Calculated properties

An O atom (bonded to 1 In and 2 Ga; 2.88 Å from the defect) at an O vacancy holding two H (charge +2; as one H on metal and a hydroxyl; the missing O was bonded to 1 In and 2 Ga; nearest metals Ga at 1.9 Å, In at 2.1 Å, Ga at 2.5 Å, In at 3.1 Å and Ga at 3.5 Å) in amorphous InGaZnO_x (In/Ga/Zn molar ratio 2/3/1) was studied in r²SCAN (remark: not checked against measurements; a learned potential made the glass; without the cell's charged background, about 0.2 eV higher per unit of positive charge; with the core hole its sign may differ), where its initial-state O 1s binding-energy shift (relative to its element's mean in the defect-free film) equals 0.43 eV and its initial-state O 1s binding-energy shift (relative to the same atom without the defect) equals 0.33 eV.

A Cl atom (bonded to Al; accepting an H bond from O; one of 2 alike) of intact adsorbed AlCl3 on α-quartz SiO2(10-10) with 7.6 vicinal silanols per nm² (adsorption density 0.76 nm⁻²) was studied in r2SCAN ΔSCF on r2SCAN+rVV10 geometries (remark: not checked against measurements), where its core-level Cl 2p3/2 binding-energy shift (relative to Cl bonded to Al in gaseous AlCl3) equals -1.38 eV, its initial-state part of the Cl 2p3/2 shift (relative to Cl bonded to Al in gaseous AlCl3) equals -0.62 eV and its final-state (screening) part of the Cl 2p3/2 shift (relative to Cl bonded to Al in gaseous AlCl3) equals -0.76 eV.

Within B3LYP-D4/C-PCM, the third transition state in the aqueous cleavage of the B-N bond of B(NH2)2-NHB(NH2)2 (a cluster model of boron nitride) by H3PO4 (3 further explicit waters, etchant at 1 mol/L, associative path; at this point: H transfer) is found to have a B-N distance (bond to the leaving group) of 1.587 Å and a magnitude of the imaginary frequency of 659 cm-1.

(Mg, W) co-doped monoclinic Hf0.5Zr0.5O2 (P21/c) with 6.25% Mg and 6.25% W on the cation sites (relaxed lattice parameters and positions (zero stress), one Hf14Zr14Mg2W2O64 SQS, no configurational averaging) was studied in r2SCAN+rVV10, where its mean Bader charge of Mg equals 1.77 e, its mean Bader charge of Hf equals 2.72 e, its mean Bader charge of Zr equals 2.68 e, its mean Bader charge of W equals 3.14 e and its mean Bader charge of O equals -1.33 e.

The etch step SF4(g) → F (on 1 Si) + SF3 (on 1 Si) (SF4 breaking its S-F bond) on Si(111)(2×2) surface reconstructed with adatoms and rest atoms, no adsorbates (1.54 nm^2 surface supercell) was studied in rev-vdW-DF2//r2SCAN+rVV10 (remark: not checked against measurements), where its activation barrier (from the adsorbed state) equals 0.10 eV, its transition-state energy (relative to the separated reactants) equals -0.54 eV and its reverse barrier equals 3.13 eV.

the gas-phase reaction TaF5(AsH3) → TaF5 + AsH3 was studied in a collision-limit estimate on PBE0-D3(BJ) (remark: not checked against measurements), where its log10 of an upper bound on the high-pressure rate constant in s⁻¹ (200 °C) equals 12.4.

A Ti atom occupying an Al lattice site (Ti_Al) in luzonite-type AlAs4Ga3 (ordered alloy) was studied in G0W0@r2SCAN + r2SCAN relaxation energies (remark: less sure for a partly filled d or f shell; not converged with the cell's size; not checked against measurements), where its transition level above valence band (+1/0) equals 0.93 eV.

Bi on Ta's site in amorphous Ta50N32O18 (mean over sites) was studied in r²SCAN (remark: not checked against measurements; a learned potential made the glass; some hops end in hardly any well; only 2 sites gave a value; sites were chosen for an easy hop of the host's atom), where its barrier to hop into a neighbouring Ta vacancy equals 1.07 eV.

A surface O atom (bonded to 2 Zr; accepting an H bond from N; 0.4 Å below the adsorbate-free surface's top heavy atom) beside reacted Hf(NEt2)4 (turned into C16H41HfN4 (with H from the slab, on O)) on hydroxylated monoclinic ZrO2(-111), with 4.5 bridging OH per nm² (coverage 0.56 per nm²) was studied in r2SCAN on r2SCAN+rVV10 geometries (remark: other products may be lower), where its Bader charge of O (ground state) equals -1.25 e and its Bader charge of O (with the core hole, counting its charge) equals -0.78 e.

Within HSE06-D3(BJ)//r2SCAN+rVV10 with a CCSD(T) cluster correction, the reaction N-H* + N-Ga(NH2)2* → (N)2Ga(NH2)* + NH3 (condensation; following N-H* + GaMe3 → N-GaMe2* + CH4 and then N-GaMe2* + NH3 → N-GaMe(NH2)* + CH4 and then N-GaMe(NH2)* + NH3 → N-Ga(NH2)2* + CH4; the grafted Ga is bonded to one N and one NH2 of the surface) on β-Si3N4(0001) with 6.0 NH2 and 6.0 NH per nm² (1.50 nm² cell) (remark: not checked against measurements) is found to have a reaction energy (to the separated products) of 1.00 eV, a reaction energy (to the adsorbed products, before desorption) of 0.15 eV and a desorption energy of the gaseous product of 0.86 eV.

Within PBEsol on HSE06 geometries, the complex formed by a S atom occupying a C lattice site and a S atom occupying a C lattice site (S_C–S_C) in 4H-silicon carbide (polytype: 4H, defect charge: +1, total spin: 1/2, sites: hexagonal C and quasi-cubic C, approx. defect point group: Cs) is found to have a net spin on all the C atoms of 0.31 electrons, a net spin on all the S atoms of 0.02 electrons and a net spin on all the Si atoms of 0.67 electrons.

ZnTe (space group F-43m) doped with I to 1.1×10²¹ cm⁻³ (6.25% substitution of Te) (ordered doping with neutral centers, lattice parameters constrained to undoped r2SCAN+rVV10 values, excluding spin-orbit coupling) was studied in TASK on r2SCAN geometries (remark: the same calculation in HSE06 missed its lab check), where its rise of the absorption edge (undoped host with as many electrons in rigid bands) equals 0.683 eV, its optical effective mass (undoped host with as many electrons in rigid bands) equals 0.304 m_e and its unscreened plasma energy (undoped host with as many electrons in rigid bands) equals 2.25 eV.

Migration of the Cl interstitial in niobium nitride (NbN) (No. 187) (in its equilibrium configuration Cl kicks out a host N and occupies its site, at the rate-limiting transition state for 3D diffusion, Cl coordinated by 1 N and 1 Nb, host N displaced off-lattice) was studied in r²SCAN (remark: rough, from a coarse k-mesh), where its relaxation volume equals 19.7 Å³.

the gas-phase reaction Sn(NH2)3Cl + NH3 → Sn(NH2)4 + HCl was studied in r2SCAN-D4//ωB97X-D3(BJ), where its reaction enthalpy at 298 K equals 97.3 kJ/mol.

Within ωB97X-D3(BJ), the gas-phase oxidative addition Ir(Me-amd)(CO) + H2O → IrH(Me-amd)(OH)(CO) (Me-amd: N,N'-dimethylacetamidinate) is found to have a Hirshfeld charge on the Ir in the first reactant of 0.06 e, a O-H distance (reacting bond in the second reactant) of 0.96 Å, a O-H Mayer bond order (reacting bond in the second reactant) of 1.00 and a Hirshfeld charge on the O in the second reactant of -0.33 e.

Within PBEsol ΔSCF on r2SCAN geometries, As on Ge's site next to Ga on Ge's site in rutile GeO2 (P42/mnm) (charge 0, atom: O with 1 As at 1.80 Å, 1 Ge at 1.92 Å and 1 Ga at 1.97 Å, 1.8 Å from the defect) (remark: such values missed their lab check) is found to have a core-level O 1s binding-energy shift (relative to the perfect crystal) of 0.04 eV.

Within r2SCAN molecular dynamics, the boron recoil atom in boron nitride (BN) (No. 216) (PKA bonded to 4 N, 184-atom supercell, T = 0 K, recoil about 3° off [110] and 38° from the direction to a bonded neighbor, impact parameter 0.1 Å with the B atom 2.5 Å ahead) (remark: not checked against measurements; the damage lies in a narrow window, as a stronger kick left none; from the kinematics of one head-on collision with a free atom) is found to have a minimum Xe ion energy to give the threshold recoil (for any lasting damage) of 92.5 eV and a minimum electron energy to give the threshold recoil (for any lasting damage) of 115 keV.

Within r2SCAN ΔSCF on HSE06 geometries, a Si atom (bonded to 4 C at 1.74 to 1.90 Å; 2.8 Å from the defect's centre; 3.7 Å into the 4H-SiC from the interface at the Si face (0001) of 4H-SiC) at a Si vacancy (charge +1; spin moment 1 μB; 5.8 Å into the 4H-SiC from the interface at the Si face (0001) of 4H-SiC) in a stack of 4H-SiC with SiO2 films on its polar faces (remark: atoms' shifts narrowly missed their lab check; one small model of the interface; the mean of any spin-split line; atoms move off their sites; the frozen core made Si's shifts 12% too large in test molecules) is found to have a core-level Si 2p binding-energy shift (relative to the same atom without the defect) of 0.50 eV.

the SiF/Pt(111) adsorption system was studied in rev-vdW-DF2, where its net Bader charge on the adsorbate equals 1.35 e, its work function change on adsorption (one adsorbate per 1.29 nm²) equals 0.00 eV and its highest harmonic wavenumber of the adsorbate equals 910 cm-1.

a Ga dangling bond back-bonded to three As atoms near the HfO2/GaAs(110) interface (1.0 Å into the GaAs from interface 2, the lower (110) face of GaAs against HfO2, total charge 0, reaction: Ga• + H2O → Ga-OH + H) was studied in r2SCAN + harmonic transition-state theory (remark: one path at one site in one model; the released atom ends up bonded, not free; the reactants have a lower arrangement; only H's modes are counted; no tunnelling; not checked against measurements), where its kinetic isotope effect on the forward rate, hydrogen over deuterium (at 125 °C) equals 5.5 and its kinetic isotope effect on the forward rate, hydrogen over deuterium (at 400 °C) equals 2.8.

Within ωB97X-D3(BJ), the transition state for conversion of Pt(NH2)2F4 and NH3 into Pt(NH2)3F3 and HF by homogeneous vapor-phase protonolysis (singlet PES) is found to have a H-F distance (forming bond) of 1.29 Å and a H-F Mayer bond order (forming bond) of 0.33.

The B interstitial (B_i) in cobalt monosilicide (CoSi) (No. 198) (in equilibrium with B2H6 and H2 at 1 bar each, compound phases excluded) was studied in RPBE on rescaled r2SCAN geometries (remark: not checked against measurements), where its log10 of the solubility in B atoms per host atom (100 °C) equals -30.5, its log10 of the solubility in B atoms per host atom (400 °C) equals -14.9 and its log10 of the solubility in B atoms per host atom (800 °C) equals -7.5.

Within ωB97M-V/C-PCM//B3LYP-D4, the aqueous cleavage of the Al-P bond of Al(OH)2(H2O)-PH2 (a cluster model of AlP) by HBr (3 further explicit waters, etchant at 1 mol/L, its parts already together, a path on which the metal first binds the new group) (remark: this method missed its lab check; includes the metal's uptake of water; the metal may hold too few waters) is found to have a Gibbs energy of the reactant complex relative to the separated reactants (25 °C) of -29.4 kJ/mol, a Gibbs energy of the first transition state relative to the separated reactants (H transfer, 25 °C) of 8.3 kJ/mol, a Gibbs energy of the first intermediate relative to the separated reactants (with the bond whole and no new group other than water on the metal, 25 °C) of -94.7 kJ/mol, a Gibbs energy of the second transition state relative to the separated reactants (Al-Br forms, 25 °C) of -61.5 kJ/mol, a Gibbs energy of the second intermediate relative to the separated reactants (with the bond whole and a new group other than water on the metal, 25 °C) of -70.3 kJ/mol and a Gibbs energy of the product complex relative to the separated reactants (25 °C) of -99.8 kJ/mol.

Within RPBE//rev-vdW-DF2, the reaction Ru(C2H5)Cp(CO)2* → Ru(C2H5)Cp(CO)* + CO* on Ru(0001) precovered with 3.1 C2H5 per nm² (cell cross-section 1.59 nm^2) (remark: the barrier may be too high, as the path starts above the reactants' lowest state; any barrier to entering the layer is left out) is found to have an energy of the transition state relative to the gas-phase reactant of 0.68 eV.